DFT results

Calculations on the aqueous-phase reaction between HCl and Si(OH)(NHSiH3)3 forming SiH3(NH2) and SiCl(OH)(NHSiH3)2 (1 molar in pure water, molecules treated as undissociated, explicit solvent omitted) with ωB97M-V/C-PCM//B3LYP-D4 (remark: checked against only a few measurements) yield a ΔrG(25 °C) of -29.5 kJ/mol.
With PBE0-D3(BJ)/SMD//B3LYP-D4, we obtain for the aqueous-phase reaction between CH3C(O)OOH and SiH(OH)(NH2)(SiH3) forming CH3COOH and Si(OH)2(NH2)(SiH3) (1 molar in pure water, molecules treated as undissociated, explicit solvent omitted) (remark: checked against only a few measurements) a ΔrG(25 °C) of -438.2 kJ/mol.
Calculations on the aqueous reaction Si(NH2)3(N(CH3)2) + H3PO4 → CH3(NHCH3) + Si(NH2)3(OP(O)(OH)2) (1 molar in pure water, molecules treated as undissociated, explicit solvent omitted) with DLPNO-CCSD(T)/CBS//B3LYP-D4 plus ωB97M-V/SMD solvation (remark: checked against only a few measurements) yield a ΔrG(25 °C) of -102.0 kJ/mol.
With r²SCAN-D4/SMD//B3LYP-D4, we obtain for the aqueous reaction H2SO4 + Zn(OH)(OZn(OH)(H2O)2)(H2O)2 → Zn(OH)(OS(O)2(OH))(H2O)2 + Zn(OH)2(H2O)2 (1 molar in pure water, molecules treated as undissociated, explicit solvent omitted) (remark: checked against only a few measurements) a ΔrG(25 °C) of -66.7 kJ/mol.
Calculations on the aqueous-phase reaction between HF and SiF(OH)(OSiH3)2 forming SiH3(OH) and SiF2(OH)(OSiH3) (1 molar in pure water, molecules treated as undissociated, explicit solvent omitted) with PBE0-D3(BJ)/SMD//B3LYP-D4 (remark: checked against only a few measurements; the continuum hydrates HF too weakly) yield a ΔrG(25 °C) of -20.1 kJ/mol.
Calculations on the aqueous-phase reaction between HF and SiF3(OSiF3) forming SiF4 and SiF3(OH) (1 molar in pure water, molecules treated as undissociated, explicit solvent omitted) with DLPNO-CCSD(T)/CBS//B3LYP-D4 plus ωB97M-V/SMD solvation (remark: checked against only a few measurements; the continuum hydrates HF too weakly) yield a ΔrG(25 °C) of -25.7 kJ/mol.
Calculations on the forward reaction of the aqueous equilibrium Si(CH3)3(NHSi(OH)3) + H2O ⇌ Si(CH3)3(NH2) + Si(OH)4 (1 molar in pure water, molecules treated as undissociated, explicit solvent omitted) with PBE0-D3(BJ)/SMD//B3LYP-D4 (remark: checked against only a few measurements) yield a ΔrG(25 °C) of -32.1 kJ/mol.
With ωB97M-V/C-PCM//B3LYP-D4, we obtain for the aqueous-phase reaction between H2O2 and GeH(OH)2(GeH3) forming H2O and GeH(OH)2(OGeH3) (1 molar in pure water, molecules treated as undissociated, explicit solvent omitted) (remark: checked against only a few measurements) a ΔrG(25 °C) of -374.1 kJ/mol.
With PBE0-D3(BJ)/SMD//B3LYP-D4, we obtain for the aqueous-phase reaction of H3PO4 with Si(OH)(OSiH3)(NHSiH3)2 to form Si(OH)(NHSiH3)2(OP(O)(OH)2) and SiH3(OH) (1 molar in pure water, molecules treated as undissociated, explicit solvent omitted) (remark: checked against only a few measurements) a ΔrG(25 °C) of 3.9 kJ/mol.
Calculations on the aqueous-phase reaction between HF and SiH(OH)(GeH3)(SiH3) forming SiF(OH)(GeH3)(SiH3) and H2 (1 molar in pure water, molecules treated as undissociated, explicit solvent omitted) with PBE0-D3(BJ)/SMD//B3LYP-D4 (remark: checked against only a few measurements; the continuum hydrates HF too weakly) yield a ΔrG(25 °C) of -98.3 kJ/mol.
Calculations on the aqueous-phase reaction between HF and GeH(GeH3)3 forming GeHF(GeH3)2 and GeH4 (1 molar in pure water, molecules treated as undissociated, explicit solvent omitted) with r²SCAN-D4/SMD//B3LYP-D4 (remark: checked against only a few measurements; the continuum hydrates HF too weakly) yield a ΔrG(25 °C) of -17.3 kJ/mol.
With r²SCAN-D4/SMD//B3LYP-D4, we obtain for the aqueous-phase reaction between H2O2 and Ge(SiH3)3(SiH2OH) forming H2O and Ge(SiH3)3(OSiH2OH) (1 molar in pure water, molecules treated as undissociated, explicit solvent omitted) (remark: checked against only a few measurements) a ΔrG(25 °C) of -422.9 kJ/mol.
Calculations on the aqueous-phase reaction between CH3C(O)OOH and SiF(OH)(SiH3)2 forming CH3COOH and SiF(OH)(SiH3)(OSiH3) (1 molar in pure water, molecules treated as undissociated, explicit solvent omitted) with DLPNO-CCSD(T)/CBS//B3LYP-D4 plus ωB97M-V/SMD solvation (remark: checked against only a few measurements) yield a ΔrG(25 °C) of -558.5 kJ/mol.
With PBE0-D3(BJ)/SMD//B3LYP-D4, we obtain for the aqueous-phase reaction between H2O and GeF3(GeH3) forming GeH4 and GeF3(OH) (1 molar in pure water, molecules treated as undissociated, explicit solvent omitted) (remark: checked against only a few measurements) a ΔrG(25 °C) of 35.8 kJ/mol.
With PBE0-D3(BJ)/SMD//B3LYP-D4, we obtain for the aqueous reaction HF + [Si(OH)3(OB(OH)3)]⁻ → [B(OH)4]⁻ + SiF(OH)3 (1 molar in pure water, molecules treated as undissociated, explicit solvent omitted) (remark: ωB97M-V favors borates' fluorination far too much, to judge by measurements; the continuum hydrates HF too weakly; continuum solvation is poor at so high a charge) a ΔrG(25 °C) of -22.2 kJ/mol.
Calculations on the aqueous reaction HBr + Ti(OH)3(OTi(OH)3) → TiBr(OH)3 + Ti(OH)4 (undissociated molecules at 1 mol/L in pure water, no explicit solvent) with ωB97M-V/C-PCM//B3LYP-D4 (remark: checked against only a few measurements) yield a ΔrG(25 °C) of -20.4 kJ/mol.